With GGA-PBEsol, we obtain for BaBi2O6(11-20) surface (P-31m, #162) (5.6 Å thick film) an electron affinity χ of 6.0 eV.